Compound, Space group, System, Method, Remark, Result
Al4PAs3, Amm2, -, PET-OMAD-S (machine-learned potential), -, volume 22.3 Å³/atom
Br4CuGa, No. 82, using the CuAlBr4 cell parameters, SCAN0, -, theoretical lowest direct bandgap 4.309 eV
LaCuSn, P63mc, -, PET-MAD-S 1.6 (machine-learned potential), doubtful: it relaxed to a cell whose proportions differ from the given one's by over 8%; without LO-TO splitting, highest-frequency Γ mode without LO–TO splitting 176 cm⁻¹
Cu4PdSb, No. 216, +1.12% shear deformation between [001] and [110], BEEF-vdW, -, DOS within ~0.2 eV of E_F 0.419 states/eV per atom; energy relative to the unstrained structure 0.174 meV per atom; tangential stress 0.370 GPa
zinc-blende GaSb, F-43m, at 4.5 GPa, r2SCAN+D3(BJ), -, volume 26.5 Å³/atom
ordered Ni4Sn0.5Ge0.5, No. 12, -, hybrid DFT (HSE06), -, E_form 0.11 eV/atom
pyrochlore Lu2O7Ti2, No. 227, P = 3 GPa, MACE-MPA-0 (machine-learned potential), -, volume 11.3 Å³/atom
CsVF3, Pm-3m, -, DFT (r2SCAN), -, lattice constant a 4.266 Å; crystallographic density D_x 5.150 g/cm^3; average nearest-neighbor distance ⟨d_NN⟩ 2.310 Å
CuNb2S6, P-1, -, MACE-MPA-0 (machine-learned potential), -, volume 22.1 Å³/atom
ordered HgS0.25Te0.75, No. 160, -, Stillinger-Weber (force field), -, bulk modulus 47 GPa
F3MoNa3O3, No. 146, under biaxial strain of -4.5% in the (0001) plane, r2SCAN+D3(BJ)-ATM, -, theoretical E_g 4.45 eV
CInLa2Ni, No. 123, -, hybrid DFT (HSE06), -, lowest Γ-point phonon frequency excluding acoustic modes (imaginary reported as negative) 47.71 cm⁻¹